Simulation summary

- tetragonal Ru3Ta4W (space group I4/mmm), neutral vacant W site (VW), 32-atom cell, from the pure elements: DFT (r2SCAN) defect formation energy 1.7 eV
- orthorhombic Au3Ni13 (space group Amm2), Li on the Au site (LiAu) (next to 2 Au and 10 Ni), 1 in 6: DFT (PBEsol) substitutional energy -0.7 eV
- monoclinic InSb3Se6 (space group P21/m): MACE-MPA-0 (machine-learned potential) K0 13 GPa
- tetragonal Al3NP2 (space group P-4m2), neutral N antisite on the P site (NP) (site 1 of 3), 48-atom cell: DFT (r2SCAN) mean radial displacement of the defect's first coordination shell (positive outward) -0.325 Å, greatest distance moved by any host atom 0.358 Å